Calculated properties

In2BiSbS6 in #31; HSE06 (remark: doubtful: it includes the strain energy of another functional's geometry); mixing enthalpy with respect to Pnma InSbS3 and Pnma InBiS3 1.075 meV per atom
In4Bi3SbS12 in #6; r2SCAN+D3(BJ)-ATM; mixing enthalpy with respect to Pnma InSbS3 and Pnma InBiS3 1.478 meV per atom